Computed values

perovskite HoGaO3 by the Bethe-Salpeter equation for an X-ray absorption spectrum (on r²SCAN's bands) -> O K-edge XANES first-peak cross section (BSE) 2.12 Mb